DFT results

Task: estimate the SevenNet-l3i5 (machine-learned potential) result for Ba2SO [C2/m] (ordered P2/m structure with 25% unlike-atom pairs) (remark: doubtful: a label or description may not fit the structure that was computed).
Answer: E − E(Pnnm ordering) -21.18 meV atom⁻¹